Calculated properties

HSE06 hybrid DFT gives orthorhombic LaMn2SiN in Cmcm a threshold energy for strong absorption (10 per micrometer) of 1.294 eV, a reflectance at 589 nm of 52.69 %, a refractive index at a wavelength of 589 nm of 4.028, an imaginary refractive index (589 nm) of 2.962, a refractive index at a wavelength of 193 nm of 1.917 and an imaginary refractive index (193 nm) of 1.928. vdW-DF-cx predicts that tetragonal Sr4PBiSe in I4mm has a formation energy per atom of -1.18 eV/atom. M08-SO predicts that BaFeSeO6 in P312 (on the lattice of BaFeTeO6) has a highest spin moment of any atom of 2.516 μB. DFT-LDA predicts that hexagonal CeSeF in P63/mmc has a DOS near EF (about ±0.2 eV) of 3.763 states/eV per atom, a spin polarization around the Fermi energy of 96.05 % and a highest spin moment of any atom of 0.929 μB. HSE06+D3(BJ) gives hexagonal WTa2S4Se2 in P-6m2 (ε_biax = -4.5% in the (0001) plane, all other strains zero) a DOS near EF (about ±0.2 eV) of 0.348 states/eV per atom. PBEsol+D3(BJ) gives a 2D sheet of BiSbTe3 (uniaxial strain of +2% parallel to the shortest primitive vector) an ionization potential (IP) of 5.15 eV. r2SCAN meta-GGA gives rhombohedral Lu4Sb2BiAs in R3m (R3m configuration, 30% heteroatomic pairs) a DOS near EF (about ±0.4 eV) of 0.136 states/eV per atom and an energy relative to the R-3m ordering with 40% unlike pairs of 0.041 meV per atom. PET-OMat-S (machine-learned potential) predicts that L12 Pd3Sn in Pm-3m (ε_biax = -3% in the (001) plane, all other strains zero) has a strain energy of 32.70 meV per atom and a mean in-plane normal stress in the tension-positive convention of -11.51 GPa.